First-principles data

transition-state theory on rev-vdW-DF2//r²SCAN+rVV10 gives the reaction C4H9S* → C4H8 + SH* at a full inhibitor layer of butanethiol (bound by BuSH → C4H9S* + H*; 0.7 per nm²) on a-SiO$_{2}$ in the dried state (surface concentration of free OH: 1.4/nm²) with Si sites that are strained and exposed (1.45 nm² surface unit cell) (remark: r2SCAN+rVV10 missed its lab check on layers' densities and losses; one patch of a glass that a learned potential made; the slab has a lower form) a log10 of the net rate per site in s⁻¹, ignoring competing reactions (150 °C) of -11.7, a log10 of the net rate per site in s⁻¹, ignoring competing reactions (250 °C) of -6.7, a log10 of the net rate per site in s⁻¹, ignoring competing reactions (350 °C) of -3.3 and a log10 of the net rate per site in s⁻¹, ignoring competing reactions (450 °C) of -0.8.